Task: estimate the PBEsol result for the (0001) surface of Fe2Al (P-3m1) (12.7 Å film).
Answer: D(E) averaged from about 0.2 eV below to about 0.2 eV above EF 0.688 states/eV per atom, spin polarization around the Fermi energy -23.35 %, highest spin magnetic moment among all atomic sites 2.368 μ_B, magnetocrystalline anisotropy energy (MAE, easy axis positive) -0.044 meV per atom and orbital moment m_orb of the most strongly magnetic element 0.050 μ_B

Q: What does HSE06 give for the (10-10) surface of Sc-Rh-In-Sn compound Sc3RhIn3Sn2 (P-62m) (19.0-Å-thick slab)?
A: The D(E) averaged from about 0.2 eV below to about 0.2 eV above EF is 0.282 states/eV per atom.

Task: estimate the r2SCAN+D4 result for the (100) surface of copper aluminum silicide Cu5Al2Si (I4/mmm) (5.6-Å-thick slab).
Answer: specific surface energy 1.62 J m-2

Q: What does LDA give for the barium silver oxide BaAg2O2 (I41/amd) (remark: doubtful: it includes the strain energy of another functional's geometry)?
A: The enthalpy of formation is -1.38 eV/atom.

Q: What does WC give for the (100) surface of SrScSb (P4/nmm) (11.3 Å film)?
A: The D(E) averaged from about 0.2 eV below to about 0.2 eV above EF is 1.147 states/eV per atom.

Q: What does r2SCAN give for BeCd3Te2Se2 (Cmm2)?
A: The enthalpy of formation is -0.62 eV/atom.

Task: estimate the r2SCAN result for neutral interstitial nitrogen in ordered Hf0.5Ti2.5NbN4 (I4/mmm) (32-atom cell, chemical potentials of the pure elements).
Answer: defect formation enthalpy ΔHf 3.47 eV

Task: estimate the SOGGA result for the (100) surface of zirconium vanadium silicide Zr2VSi2 (P4/mbm) (13.3-Å-thick slab).
Answer: net magnetic moment μ 0.23 μ_B/atom

Task: estimate the PBEsol result for a neutral sulfur vacancy (site 2 of 3) in WSn3S4Se4 (Cm) (24-atom cell, chemical potentials of the pure elements).
Answer: defect formation enthalpy ΔHf 1.60 eV

Task: estimate the rVV10 result for PbSnS2 (P3m1).
Answer: D(E) averaged from about 0.4 eV below to about 0.4 eV above EF 0.047 states/eV per atom

Q: What does HSE06 give for the (100) surface of nickel oxide Ni5O8 (C2/m) (13.5-Å-thick slab) (remark: not the ground state)?
A: The specific surface energy is 0.62 J m-2.

Task: estimate the r2SCAN result for the (110) surface of TiNiZnIn (F-43m) (4.4 Å film).
Answer: workfunction 4.46 eV

Task: estimate the r2SCAN+SOC result for AuAg2SiSe4 (I-42m).
Answer: computed band gap Eg 0.00 eV

Q: What does PBEsol give for Ag substituting for Cu (next to 8 Al, 1 Cu and 5 Ir) in Ir2Ni3Cu3Al8 (P4mm) (1 in 6)?
A: The energy of substitution is 0.64 eV.

Task: estimate the LDA result for Al substituting for Ga (site 6 of 6) in Ga6NP2As3 (Pm) (1 in 12).
Answer: energy of substitution -0.35 eV

Q: What does HSE06 give for the (101) surface of silver tantalum oxide AgTaO3 (P4/mbm) (8.0-Å-thick slab)?
A: The specific surface energy is 0.78 J m-2.

Q: What does rev-vdW-DF2 give for the (010) surface of Pd-Ag compound Pd5Ag (Cmmm) (5.9-Å-thick slab) (remark: doubtful)?
A: The D(E) averaged from about 0.2 eV below to about 0.2 eV above EF is 1.567 states/eV per atom.

Task: estimate the OFR2 result for a neutral silicon vacancy (site 4 of 4) in Zr3NbSi4C8 (Pm) (calculated in a cell of 32 atoms) (remark: doubtful: the average over energy may be far from the value at the Fermi level itself, and can even change the other way).
Answer: D(E) averaged from about 0.4 eV below to about 0.4 eV above EF 0.213 states/eV per atom

Task: estimate the HSE06 result for the (010) surface of V2CuGa (P21/m) (7.8 Å film).
Answer: computed band gap Eg 0.00 eV

Q: What does SOGGA give for cobalt-site magnesium in Heusler Co2MnGa (1/16 substitution) (remark: doubtful: it includes the strain energy of another functional's geometry)?
A: The energy of substitution is 1.69 eV.

Q: What does MS0 give for TiNb2Ru3 (P4/mmm)?
A: The D(E) averaged from about 0.2 eV below to about 0.2 eV above EF is 0.950 states/eV per atom.

Task: estimate the HSE03 result for Al substituting for Ga in Hf4FeGa (P4/mcc) (1 in 4).
Answer: D(E) averaged from about 0.4 eV below to about 0.4 eV above EF 0.734 states/eV per atom

Task: estimate the r2SCAN+D3(BJ) result for Hf3Sn2S3Se7 (P3m1).
Answer: a 3.742 Å and unit-cell parameter c 30.72 Å

Q: What does r2SCAN+SOC give for a neutral platinum vacancy (site 1 of 3) in Pt-Sn compound Pt5Sn (Cmmm) (calculated in a cell of 36 atoms)?
A: The D(E) averaged from about 0.4 eV below to about 0.4 eV above EF is 0.689 states/eV per atom.

Q: What does PBEsol give for the TiNb3C2As2 (11-20) surface (P3m1) (6.5-Å-thick slab)?
A: The workfunction is 4.15 eV.

Task: estimate the r2SCAN result for the (010) surface of gold aluminum sulfide AuAlS2 (P2/c) (10.6-Å-thick slab).
Answer: valence band maximum below the vacuum level 5.49 eV

Q: What does r2SCAN+SOC give for a neutral platinum-on-rhodium antisite in rhodium platinum boride RhPt2B (Pmmn) (32-atom cell, chemical potentials of the pure elements) (remark: doubtful: it includes the strain energy of another functional's geometry)?
A: The defect formation enthalpy ΔHf is 0.14 eV.

Task: estimate the HSE06 result for ordered Cs0.5Rb0.5Au (Amm2).
Answer: computed band gap Eg 0.35 eV

Task: estimate the MACE-MPA-0 (machine-learned potential) result for the (110) surface of Hf-Zr-Mo-Ir compound HfZrMoIr (F-43m) (11.5-Å-thick slab).
Answer: specific surface energy 2.19 J m-2

Task: estimate the HISS+SOC result for a (10-10) film of Ti2Ge (about 12 Å thick).
Answer: workfunction 4.13 eV

Q: What does r2SCAN give for the (110) surface of lanthanum rhodium selenide La3RhSe2 (I4/mmm) (12.1-Å-thick slab)?
A: The specific surface energy is 0.58 J m-2.

Task: estimate the r2SCAN result for the (10-10) surface of lithium gallium lead oxide LiGaPb2O6 (P-31m) (18.7-Å-thick slab).
Answer: specific surface energy 1.24 J m-2